Simulation summary

When orthorhombic Sr<sub>2</sub>ScNbO<sub>6</sub> (strontium scandium niobium oxide) [No. 38] is calculated with DFT-PBE (remark: doubtful), the m<sub>e</sub>* is 1.56 m_0.
When monoclinic Ge2 N4 Si1 [No. 11] is calculated with DFT-PBE, the m<sub>e</sub>* is 0.33 m_0.
When orthorhombic Pb<sub>2</sub>TiSnO<sub>6</sub> (lead titanium tin oxide) [No. 25] is calculated with DFT-PBEsol, the m<sub>e</sub>* is 0.36 m_0.
We ran DFT-PBEsol on Cs<sub>3</sub>Bi<sub>2</sub>Br<sub>9</sub> perovskite (+4.5% strain along [1-100], no Poisson relaxation) and found that its m<sub>e</sub>* is 0.40 m_0.
When orthorhombic Al2 As3 Ga3 P2 [No. 44] is calculated with DFT-PBE, the m<sub>e</sub>* is 0.09 m_0.
We ran DFT-PBEsol on trigonal LaScO<sub>3</sub> (lanthanum scandium oxide) [No. 156] and found that its m<sub>e</sub>* is 1.02 m_0.
When monoclinic As4 Cd2 K1 Rb1 Y2 [No. 8] (+1.5% (001) biaxial strain) is calculated with DFT-PBE, the m<sub>e</sub>* is 0.35 m_0.
We ran PBE+D3 on Janus SnSSe [No. 156] (+3.6% strain applied along the [11-20] axis) and found that its m<sub>e</sub>* is 0.36 m_0.
When trigonal ordered GaSe<sub>0.25</sub>S<sub>0.75</sub> [No. 156] (+1.2% (0001) biaxial strain) is calculated with PBE+D3(BJ), the m<sub>e</sub>* is 0.16 m_0.
When Cs2NaYCl6 [Fm-3m] (at 1.5 GPa) is calculated with revPBE, the m<sub>e</sub>* is 1.36 m_0.
We ran DFT-PBEsol on trigonal CaZn<sub>2</sub>P<sub>2</sub> (calcium zinc phosphide) [No. 164] (-2% (0001) biaxial strain) and found that its m<sub>e</sub>* is 0.33 m_0.
When tetragonal Sr<sub>2</sub>HfZrO<sub>6</sub> (strontium hafnium zirconium oxide) [No. 123] (pressurized to 5 GPa) is calculated with DFT-PBEsol, the m<sub>e</sub>* is 0.47 m_0.
When tetragonal Ge1 Hf1 N8 Si4 [No. 82] (+1.5% strain along [001], no Poisson relaxation) is calculated with DFT-PBE, the m<sub>e</sub>* is 0.53 m_0.
We ran DFT (r2SCAN) on monoclinic Hf3 N4 O6 Zr3 [No. 8] and found that its m<sub>e</sub>* is 1.16 m_0.
When CsHSO4 [P21/c] is calculated with DFT-PBE, the m<sub>e</sub>* is 0.51 m_0.
We ran rev-vdW-DF2 on trigonal Ge2 Sb1 Sc1 Te5 [No. 156] (+1% strain along [11-20], no Poisson relaxation) and found that its m<sub>e</sub>* is 0.30 m_0.
We ran DFT (r2SCAN) on an isolated sheet of Bi<sub>2</sub>S<sub>3</sub> (bismuth sulfide) (+1% in-plane biaxial strain) and found that its m<sub>e</sub>* is 0.16 m_0.
We ran DFT (r2SCAN) on monoclinic InGaO<sub>3</sub> (indium gallium oxide) [No. 12] and found that its m<sub>e</sub>* is 0.21 m_0.
We ran DFT-PBEsol on rhombohedral CdSnO<sub>3</sub> (cadmium tin oxide) [No. 155] (+0.8% (11-20) biaxial strain) and found that its m<sub>e</sub>* is 0.15 m_0.
We ran revTPSS on tetragonal O4 Si1 V1 [No. 109] and found that its m<sub>e</sub>* is 2.07 m_0.
When trigonal Ga3 In1 S1 Se3 [No. 156] is calculated with PBE+D3(BJ), the m<sub>e</sub>* is 0.12 m_0.
When CdMg3O4 [P3m1] (+5.4% shear strain between [0001] and [11-20]) is calculated with PBEsol+D3, the m<sub>e</sub>* is 0.30 m_0.
When an isolated sheet of B2 N1 P1 (uniaxial strain ε<sub>xx</sub> = +1.6%, x ∥ shortest lattice vector) is calculated with GFN1-xTB (tight binding), the m<sub>e</sub>* is 0.56 m_0.
We ran MS2 on monoclinic As2 Ba2 O5 [No. 14] and found that its m<sub>e</sub>* is 1.06 m_0.